DFT results

a 4-atom Ta cluster on bare β-Si3N4(0001), lowest flat-lying form
functional: r2SCAN+rVV10
remark: the surface is metastable, as it has a lower form
shortest Ta-Ta distance in the cluster: 2.51 Å
shortest bond length to surface N: 1.96 Å
Σq_Bader over the cluster atoms: 4.52 e
sum of the Hirshfeld spin moments of the cluster atoms: 3.7 Bohr magnetons
E$_{adh}$, frozen free-cluster reference (positive = bound): 23.94 eV